Computed values

Calculations on electrons in Sb2Se3 (space group Fdd2) with r2SCAN+SOC (remark: The undoped crystal's own electrons and holes change the coefficient by 10 μV/K or more up to 10¹⁹ per cm³ at 600 K and up to 10²⁰ at 900 K, and the second set's often at heavier doping and lower temperature too. Those values hang on the gap, and on giving electrons and holes the same relaxation time. r2SCAN usually makes a gap too narrow. HSE06 gives these bands a gap of 0.39 eV) yield a Seebeck coefficient at 300 K (doping 1e+18 per cm³) of -289 μV/K, a Seebeck coefficient at 300 K (doping 1e+19 per cm³) of -139 μV/K, a Seebeck coefficient at 300 K (doping 1e+20 per cm³) of -83 μV/K and a Seebeck coefficient at 300 K (doping 1e+21 per cm³) of -35 μV/K. With r²SCAN, we obtain for MgF2 (space group Pbcn) (at 600 K) a median free path (heat carriers) of 7.3 nm, a median speed (heat carriers) of 3.4 km/s and a median lifetime (heat carriers) of 2.1 ps. With HSE06+SOC, we obtain for conduction-band electrons in tetragonal tungstic oxide (space group P4/ncc) a highest power factor over relaxation time (300 K) of 15 ×10¹⁰ W/(m K² s), a highest power factor over relaxation time (600 K) of 28 ×10¹⁰ W/(m K² s) and a highest power factor over relaxation time (900 K) of 41 ×10¹⁰ W/(m K² s). Calculations on Cs5AuBr4 (space group I4/mmm) with r2SCAN+rVV10 yield a mean on site force constant (Cs) of 26 N/m, a mean on site force constant (Au) of 18 N/m and a mean on site force constant (Br) of 25 N/m.